Computed values

polar orthorhombic (Pca21) HfO2 with Ca on 3.12% of the cation sites and compensating vacancies on 1.56% of the O sites, ε = -3% (biaxial), (111) film, Hf31CaO63 SQS supercell, uniform P reversal along the tetragonal-mediated path
functional: DFT (PBEsol)
remark: the same calculation in r2SCAN+rVV10 missed its lab check; the tetragonal structure is no minimum here, so the path may pass by others; real films switch at far lower fields
intrinsic coercive field from the maximum slope of the switching path, forward: 17.3 MV/cm
homogeneous-switching coercive field from the path's steepest slope, backward: 16.9 MV/cm

polar orthorhombic (Pca21) HfO2 with Gd on 6.25% of the cation sites, Sc on 6.25% of the cation sites and compensating vacancies on 3.12% of the O sites, stress-free, one quasi-random Hf28Gd2Sc2O62 cell, uniform polarization reversal with oxygen crossing the cation planes, through Pbcm
functional: DFT-LDA
remark: the same calculation in r2SCAN+rVV10 missed its lab check; real films switch at far lower fields
intrinsic coercive field from the maximum slope of the switching path, forward: 20.2 MV/cm
homogeneous-switching coercive field from the path's steepest slope, backward: 22.0 MV/cm

polar orthorhombic (Pca21) Hf0.5Zr0.5O2 with Dy on 6.25% of the cation sites and compensating vacancies on 1.56% of the O sites, zero stress, one Hf15Zr15Dy2O63 SQS supercell, coherent switching, oxygen moving across the cation planes, Pbcm pathway
functional: DFT (PBEsol)
remark: the same calculation in r2SCAN+rVV10 missed its lab check; real films switch at far lower fields
intrinsic coercive field from the maximum slope of the switching path, forward: 17.5 MV/cm
homogeneous-switching coercive field from the path's steepest slope, backward: 16.5 MV/cm

wurtzite-structure Al0.75Sc0.25N with 4.17% of its cation sites occupied by Y, no applied stress, one quasirandom Al34Sc12Y2N48 supercell, single-domain homogeneous reversal by way of the h-BN-type structure
functional: r2SCAN meta-GGA
remark: the same calculation in r2SCAN+rVV10 missed its lab check; real films switch at far lower fields
intrinsic coercive field from the maximum slope of the switching path, forward: 19.0 MV/cm
homogeneous-switching coercive field from the path's steepest slope, backward: 18.2 MV/cm

polar orthorhombic (Pca21) Hf0.5Zr0.5O2 with Gd on 6.25% of the cation sites and compensating vacancies on 1.56% of the O sites, biaxially strained (0%) (111) film, single Hf15Zr15Gd2O63 SQS, coherent polarization reversal, O-crossing path through Pbcm (cation planes traversed)
functional: r2SCAN meta-GGA
remark: the same calculation in r2SCAN+rVV10 missed its lab check; real films switch at far lower fields
intrinsic coercive field from the maximum slope of the switching path, forward: 17.9 MV/cm
homogeneous-switching coercive field from the path's steepest slope, backward: 17.0 MV/cm

wurtzite AlN with In on 16.7% of the cation sites, (0001) film at +1% biaxial strain, one quasi-random Al40In8N48 cell, uniform polarization reversal through the layered hexagonal structure
functional: DFT (PBEsol)
remark: the same calculation in r2SCAN+rVV10 missed its lab check; real films switch at far lower fields
intrinsic coercive field from the maximum slope of the switching path, forward: 32.9 MV/cm
homogeneous-switching coercive field from the path's steepest slope, backward: 32.9 MV/cm

polar orthorhombic (Pca21) ZrO2 with Ce on 6.25% of the cation sites, (111) film at +2% biaxial strain, one quasi-random Zr30Ce2O64 cell, uniform polarization reversal through the tetragonal structure
functional: r2SCAN meta-GGA
remark: the same calculation in r2SCAN+rVV10 missed its lab check; the tetragonal structure is distorted; real films switch at far lower fields
intrinsic coercive field from the maximum slope of the switching path, forward: 6.4 MV/cm
homogeneous-switching coercive field from the path's steepest slope, backward: 6.0 MV/cm

polar orthorhombic (Pca2_1) Hf0.5Zr0.5O2, Si on 3.12% of cation sites, uncompensated O vacancies on 1.56% of O sites, cell relaxed to zero stress, single Zr16Hf15SiO63 SQS, all units switched together via the tetragonal structure
functional: r2SCAN meta-GGA
remark: the same calculation in r2SCAN+rVV10 missed its lab check; real films switch at far lower fields
intrinsic coercive field from the maximum slope of the switching path, forward: 9.4 MV/cm
homogeneous-switching coercive field from the path's steepest slope, backward: 7.6 MV/cm

wurtzite Al0.75Sc0.25N with La on 8.33% of the cation sites, (0001) film at +3% biaxial strain, one quasi-random Al32Sc12La4N48 cell, uniform polarization reversal through the layered hexagonal structure
functional: r2SCAN+rVV10
remark: this method missed its lab check; real films switch at far lower fields
intrinsic coercive field from the maximum slope of the switching path, forward: 17.9 MV/cm
homogeneous-switching coercive field from the path's steepest slope, backward: 16.5 MV/cm

polar orthorhombic (Pca21) ZrO2 with In on 12.5% of the cation sites and compensating vacancies on 3.12% of the O sites, stress-free, one quasi-random Zr28In4O62 cell, uniform polarization reversal with the polar and spacer layers swapping roles
functional: DFT (PBEsol)
remark: the same calculation in r2SCAN+rVV10 missed its lab check; real films switch at far lower fields
intrinsic coercive field from the maximum slope of the switching path, forward: 7.0 MV/cm
homogeneous-switching coercive field from the path's steepest slope, backward: 7.0 MV/cm

polar orthorhombic (Pca21) ZrO2 with Mg on 3.12% of the cation sites and compensating vacancies on 1.56% of the O sites, (001) film at -2% biaxial strain, one quasi-random Zr31MgO63 cell, uniform polarization reversal with oxygen crossing the cation planes, through Pbcm
functional: r2SCAN meta-GGA
remark: the same calculation in r2SCAN+rVV10 missed its lab check; real films switch at far lower fields
intrinsic coercive field from the maximum slope of the switching path, forward: 14.0 MV/cm
homogeneous-switching coercive field from the path's steepest slope, backward: 14.0 MV/cm

wurtzite-structure GaN with 33.3% of its cation sites occupied by Y, (0001)-oriented film at +2% epitaxial strain, biaxial, one Ga32Y16N48 special quasirandom structure, uniform switching through the hexagonal layered (h-BN-type) phase
functional: DFT (PBEsol)
remark: the same calculation in r2SCAN+rVV10 missed its lab check; real films switch at far lower fields
intrinsic coercive field from the maximum slope of the switching path, forward: 21.5 MV/cm
homogeneous-switching coercive field from the path's steepest slope, backward: 21.6 MV/cm

polar Pca2₁ phase of HfO2 with 3.12 cat.% Y and 3.12 cat.% Nb, cell relaxed to zero stress, single Hf30YNbO64 SQS, all units switched together via the tetragonal structure
functional: DFT-LDA
remark: the same calculation in r2SCAN+rVV10 missed its lab check; real films switch at far lower fields
intrinsic coercive field from the maximum slope of the switching path, forward: 17.6 MV/cm
homogeneous-switching coercive field from the path's steepest slope, backward: 17.6 MV/cm

wurtzite-structure AlN with 16.7% of its cation sites occupied by Gd, (0001)-oriented film at +2% epitaxial strain, biaxial, one Al40Gd8N48 special quasirandom structure, uniform switching through the hexagonal layered (h-BN-type) phase
functional: r2SCAN meta-GGA
remark: the same calculation in r2SCAN+rVV10 missed its lab check; real films switch at far lower fields
intrinsic coercive field from the maximum slope of the switching path, forward: 27.6 MV/cm
homogeneous-switching coercive field from the path's steepest slope, backward: 27.2 MV/cm

polar orthorhombic (Pca21) HfO2 with La on 6.25% of the cation sites and F on 3.12% of the anion sites, zero stress, one Hf30La2O62F2 SQS supercell, coherent switching, oxygen moving across the cation planes, Pbcm pathway
functional: DFT-LDA
remark: the same calculation in r2SCAN+rVV10 missed its lab check; real films switch at far lower fields
intrinsic coercive field from the maximum slope of the switching path, forward: 19.2 MV/cm
homogeneous-switching coercive field from the path's steepest slope, backward: 18.2 MV/cm

polar Pca2₁ phase of ZrO2 with 6.25 cat.% Sc and 6.25 cat.% Nb, no applied stress, Zr28Sc2Nb2O64 quasirandom supercell (one configuration), homogeneous reversal via polar-spacer layer interchange
functional: r2SCAN+rVV10
remark: this method missed its lab check; another path to the same state is lower; real films switch at far lower fields
intrinsic coercive field from the maximum slope of the switching path, forward: 15.1 MV/cm
homogeneous-switching coercive field from the path's steepest slope, backward: 14.4 MV/cm

polar orthorhombic (Pca21) Hf0.5Zr0.5O2 with Al on 6.25% of the cation sites, Ga on 6.25% of the cation sites and compensating vacancies on 3.12% of the O sites, stress-free, one quasi-random Hf14Zr14Al2Ga2O62 cell, uniform polarization reversal with oxygen crossing the cation planes, through Pbcm
functional: DFT (PBEsol)
remark: the same calculation in r2SCAN+rVV10 missed its lab check; the polar phase is strongly distorted; includes an atom's hop to another site; real films switch at far lower fields
intrinsic coercive field from the maximum slope of the switching path, forward: 22.3 MV/cm
homogeneous-switching coercive field from the path's steepest slope, backward: 13.7 MV/cm

polar orthorhombic ZrO2 with Ti substituting for 6.25% of the cations, biaxially strained (+1%) (111) film, single Zr30Ti2O64 SQS, coherent polarization reversal, O-crossing path through Pbcm (cation planes traversed)
functional: DFT (PBEsol)
remark: the same calculation in r2SCAN+rVV10 missed its lab check; real films switch at far lower fields
intrinsic coercive field from the maximum slope of the switching path, forward: 13.2 MV/cm
homogeneous-switching coercive field from the path's steepest slope, backward: 14.1 MV/cm

polar orthorhombic (Pca21) HfO2 with Er on 12.5% of the cation sites and compensating vacancies on 3.12% of the O sites, stress-free, one quasi-random Hf28Er4O62 cell, uniform polarization reversal with oxygen crossing the cation planes, through Pbcm
functional: DFT-LDA
remark: the same calculation in r2SCAN+rVV10 missed its lab check; real films switch at far lower fields
intrinsic coercive field from the maximum slope of the switching path, forward: 24.3 MV/cm
homogeneous-switching coercive field from the path's steepest slope, backward: 29.8 MV/cm

polar orthorhombic (Pca21) Hf0.5Zr0.5O2 with uncompensated vacancies on 1.56% of the O sites, (001) film at -2% biaxial strain, one quasi-random Hf16Zr16O63 cell, uniform polarization reversal with oxygen crossing the cation planes, through Pbcm
functional: DFT-LDA
remark: the same calculation in r2SCAN+rVV10 missed its lab check; real films switch at far lower fields
intrinsic coercive field from the maximum slope of the switching path, forward: 19.6 MV/cm
homogeneous-switching coercive field from the path's steepest slope, backward: 19.9 MV/cm

polar orthorhombic HfO2 with Ti substituting for 12.5% of the cations, no applied stress, Hf28Ti4O64 quasirandom supercell (one configuration), homogeneous reversal via polar-spacer layer interchange
functional: DFT-LDA
remark: the same calculation in r2SCAN+rVV10 missed its lab check; real films switch at far lower fields
intrinsic coercive field from the maximum slope of the switching path, forward: 14.9 MV/cm
homogeneous-switching coercive field from the path's steepest slope, backward: 14.5 MV/cm

polar orthorhombic (Pca21) ZrO2 with Ni on 3.12% of the cation sites and compensating vacancies on 1.56% of the O sites, no applied stress, Zr31NiO63 quasirandom supercell (one configuration), homogeneous reversal via polar-spacer layer interchange
functional: DFT (PBEsol)
remark: the same calculation in r2SCAN+rVV10 missed its lab check; real films switch at far lower fields
intrinsic coercive field from the maximum slope of the switching path, forward: 10.1 MV/cm
homogeneous-switching coercive field from the path's steepest slope, backward: 7.1 MV/cm

polar Pca2₁ phase of HfO2 with 6.25 cat.% In and 6.25 cat.% Ta, zero stress, one Hf28In2Ta2O64 SQS supercell, coherent switching, oxygen moving across the cation planes, Pbcm pathway
functional: DFT (PBEsol)
remark: the same calculation in r2SCAN+rVV10 missed its lab check; real films switch at far lower fields
intrinsic coercive field from the maximum slope of the switching path, forward: 17.8 MV/cm
homogeneous-switching coercive field from the path's steepest slope, backward: 17.6 MV/cm

charge-compensated Al/Ge co-doped polar orthorhombic Hf0.5Zr0.5O2 (Pca2_1) with Al on 6.25% and Ge on 3.12% of cation sites and vacancies on 1.56% of O sites, no applied stress, Zr15Hf14Al2GeO63 quasirandom supercell (one configuration), homogeneous reversal via polar-spacer layer interchange
functional: DFT (PBEsol)
remark: the same calculation in r2SCAN+rVV10 missed its lab check; real films switch at far lower fields
intrinsic coercive field from the maximum slope of the switching path, forward: 6.6 MV/cm
homogeneous-switching coercive field from the path's steepest slope, backward: 4.9 MV/cm

polar orthorhombic (Pca21) ZrO2 with Ba on 3.12% of the cation sites and compensating vacancies on 1.56% of the O sites, biaxially strained (-3%) (001) film, single Zr31BaO63 SQS, coherent polarization reversal, O-crossing path through Pbcm (cation planes traversed)
functional: r2SCAN+rVV10
remark: this method missed its lab check; real films switch at far lower fields
intrinsic coercive field from the maximum slope of the switching path, forward: 16.8 MV/cm
homogeneous-switching coercive field from the path's steepest slope, backward: 15.0 MV/cm

polar Pca2₁ phase of ZrO2 with 3.12 cat.% In and 3.12 cat.% Ta, zero stress, one Zr30InTaO64 SQS supercell, coherent switching, oxygen moving across the cation planes, Pbcm pathway
functional: r2SCAN+rVV10
remark: this method missed its lab check; real films switch at far lower fields
intrinsic coercive field from the maximum slope of the switching path, forward: 13.8 MV/cm
homogeneous-switching coercive field from the path's steepest slope, backward: 13.8 MV/cm

HfO2, polar orthorhombic phase (Pca21), -2% biaxially strained (001) film, homogeneous polarization reversal along the T-phase path
functional: r2SCAN meta-GGA
remark: the same calculation in r2SCAN+rVV10 missed its lab check; real films switch at far lower fields
intrinsic coercive field from the maximum slope of the switching path, forward: 20.8 MV/cm
homogeneous-switching coercive field from the path's steepest slope, backward: 20.7 MV/cm

polar orthorhombic (Pca21) Hf0.5Zr0.5O2 with Ga on 6.25% of the cation sites and compensating vacancies on 1.56% of the O sites, (001) layer under equibiaxial strain of -3%, one Hf15Zr15Ga2O63 special quasi-random cell, domain-wall-free switching with interchange of spacer and polar sublayers
functional: DFT (PBEsol)
remark: the same calculation in r2SCAN+rVV10 missed its lab check; real films switch at far lower fields
intrinsic coercive field from the maximum slope of the switching path, forward: 9.1 MV/cm
homogeneous-switching coercive field from the path's steepest slope, backward: 7.3 MV/cm

polar orthorhombic (Pca21) Hf0.5Zr0.5O2 with Y on 6.25% of the cation sites and compensating vacancies on 1.56% of the O sites, biaxially strained (0%) (111) film, single Hf15Zr15Y2O63 SQS, coherent polarization reversal, O-crossing path through Pbcm (cation planes traversed)
functional: r2SCAN+rVV10
remark: this method missed its lab check; real films switch at far lower fields
intrinsic coercive field from the maximum slope of the switching path, forward: 17.8 MV/cm
homogeneous-switching coercive field from the path's steepest slope, backward: 16.4 MV/cm

polar orthorhombic (Pca21) ZrO2 with Ge on 6.25% of the cation sites, (111) film at 0% biaxial strain, one quasi-random Zr30Ge2O64 cell, uniform polarization reversal through the tetragonal structure
functional: r2SCAN meta-GGA
remark: the same calculation in r2SCAN+rVV10 missed its lab check; real films switch at far lower fields
intrinsic coercive field from the maximum slope of the switching path, forward: 8.3 MV/cm
homogeneous-switching coercive field from the path's steepest slope, backward: 6.4 MV/cm

polar orthorhombic (Pca21) ZrO2 with Bi on 6.25% of the cation sites and compensating vacancies on 1.56% of the O sites, stress-free, one quasi-random Zr30Bi2O63 cell, uniform polarization reversal with the polar and spacer layers swapping roles
functional: DFT (PBEsol)
remark: the same calculation in r2SCAN+rVV10 missed its lab check; real films switch at far lower fields
intrinsic coercive field from the maximum slope of the switching path, forward: 9.6 MV/cm
homogeneous-switching coercive field from the path's steepest slope, backward: 4.2 MV/cm

polar orthorhombic (Pca21) ZrO2 with In on 12.5% of the cation sites and Nb on 12.5% of the cation sites, stress-free, one quasi-random Zr24In4Nb4O64 cell, uniform polarization reversal with oxygen crossing the cation planes, through Pbcm
functional: r2SCAN+rVV10
remark: this method missed its lab check; real films switch at far lower fields
intrinsic coercive field from the maximum slope of the switching path, forward: 14.2 MV/cm
homogeneous-switching coercive field from the path's steepest slope, backward: 12.9 MV/cm